DFT results

At the r2SCAN + a Boltzmann size-effect model level, C54 titanium digermanide [Fddd] ((111) top surface, in-plane current perpendicular to [1-10], single crystal, fully diffuse surfaces, axes chosen so that a < b < c) (remark: not checked against measurements; its bulk resistivity comes from a calculation that missed its lab check) shows a film resistivity ρ at t = 5 nm, T = 295 K of 27.0 μΩ cm, a film resistivity ρ at t = 10 nm, T = 295 K of 20.7 μΩ cm and a film resistivity ρ at t = 20 nm, T = 295 K of 17.1 μΩ cm.